Computed values

We ran rev-vdW-DF2 on the reaction MoH2Cp2* → MoHCp2* + H* on Mo(110) precovered with 10.3 CO per nm² (cell cross-section 1.75 nm^2) (remark: this method missed its lab check on clean surfaces' barriers) and found that its change in transition-state energy from the clean surface, with both energies relative to the gas is 3.09 eV.